{"formula": "the reaction H2* + F* → HF* + H* on Ir(211)", "xc": "harmonic transition-state theory on optB88-vdW//rev-vdW-DF2", "remark": "the same calculation in rev-vdW-DF2 missed its lab check on barriers; the program warned about an electronic state; the path may rise further; only an estimate, as no saddle converged", "200 °C forward rate constant per site at unit coverages, log10(k/s⁻¹)": 9.5, "300 °C forward rate constant per site at unit coverages, log10(k/s⁻¹)": 9.7, "400 °C forward rate constant per site at unit coverages, log10(k/s⁻¹)": 9.9, "common logarithm of the rate constant of the back reaction in s⁻¹ per site, at 300 °C and unit coverages": 7.5}
{"formula": "the reaction C2H6* → 2 CH3* on Ru(10-11)", "xc": "harmonic transition-state theory on optB88-vdW//rev-vdW-DF2", "remark": "the same calculation in rev-vdW-DF2 missed its lab check on barriers; only an estimate, as no saddle converged", "log10 k_fwd (s⁻¹) at 200 °C": -5.0, "log10 k_fwd (s⁻¹) at 300 °C": -1.8, "log10 k_fwd (s⁻¹) at 400 °C": 0.4, "common logarithm of the rate constant of the back reaction in s⁻¹ per site, at 300 °C and unit coverages": -6.4, "log10 of the reaction probability per incident gas molecule at 300 °C": -13.0}
{"formula": "SiN(CH₃)₂* → N(CH₃)₂* + Si* on Mo(110)", "xc": "harmonic transition-state theory on optB88-vdW//rev-vdW-DF2", "remark": "the same calculation in rev-vdW-DF2 missed its lab check on barriers", "log10 k_fwd (s⁻¹) at 200 °C": 6.8, "log10 k_fwd (s⁻¹) at 300 °C": 7.7, "log10 k_fwd (s⁻¹) at 400 °C": 8.4, "common logarithm of the rate constant of the back reaction in s⁻¹ per site, at 300 °C and unit coverages": 5.6}
{"formula": "reaction Rh(acac)(cod)* + O* → Rh(cyclo[CH2CH2CHCHCH2CHCHCH])(acac)* + OH* on Rh(211)", "case": "acac: acetylacetonate, cod: 1,5-cyclooctadiene", "xc": "harmonic transition-state theory on rev-vdW-DF2", "remark": "this method missed its lab check on barriers; further bonds break past the saddle", "200 °C forward rate constant per site at unit coverages, log10(k/s⁻¹)": 1.0, "300 °C forward rate constant per site at unit coverages, log10(k/s⁻¹)": 3.1, "400 °C forward rate constant per site at unit coverages, log10(k/s⁻¹)": 4.6, "common logarithm of the rate constant of the back reaction in s⁻¹ per site, at 300 °C and unit coverages": -11.3}
{"formula": "splitting of surface-bound MoO(NH₃)Cl₃ into surface-bound MoO(NH₃)Cl₂ and one chlorine adatom on the (001) face of beta-Mo₂N terminated by molybdenum and nitrogen", "xc": "harmonic transition-state theory on RPBE//rev-vdW-DF2", "log10 k_fwd (s⁻¹) at 200 °C": 7.1, "log10 k_fwd (s⁻¹) at 300 °C": 8.2, "log10 k_fwd (s⁻¹) at 400 °C": 8.9, "common logarithm of the rate constant of the back reaction in s⁻¹ per site, at 300 °C and unit coverages": 7.7}
{"formula": "*CH₂CHN → *CHCHN + *H on the Al/Ni-terminated NiAl(110) facet", "xc": "harmonic transition-state theory on optB88-vdW//rev-vdW-DF2", "remark": "the same calculation in rev-vdW-DF2 missed its lab check on barriers", "log10 k_fwd (s⁻¹) at 200 °C": 5.2, "log10 k_fwd (s⁻¹) at 300 °C": 6.6, "log10 k_fwd (s⁻¹) at 400 °C": 7.6, "common logarithm of the rate constant of the back reaction in s⁻¹ per site, at 300 °C and unit coverages": 8.3}
{"formula": "Ta(N(CH₃)₂)(NH₃)* dissociation to Ta(NH₃)* + N(CH₃)₂* on ε-TaN(101̄1) (N-terminated)", "xc": "harmonic transition-state theory on rev-vdW-DF2", "remark": "this method missed its lab check on barriers", "log10 k_fwd (s⁻¹) at 200 °C": 3.6, "log10 k_fwd (s⁻¹) at 300 °C": 5.2, "log10 k_fwd (s⁻¹) at 400 °C": 6.3, "common logarithm of the rate constant of the back reaction in s⁻¹ per site, at 300 °C and unit coverages": 5.9}
{"formula": "dissociation of adsorbed AlClI into AlCl* and I* on Al-terminated Al₃Ti(110)", "xc": "harmonic transition-state theory on optB88-vdW//rev-vdW-DF2", "remark": "the same calculation in rev-vdW-DF2 missed its lab check on barriers", "log10 k_fwd (s⁻¹) at 200 °C": 10.5, "log10 k_fwd (s⁻¹) at 300 °C": 10.8, "log10 k_fwd (s⁻¹) at 400 °C": 11.1, "common logarithm of the rate constant of the back reaction in s⁻¹ per site, at 300 °C and unit coverages": 12.5}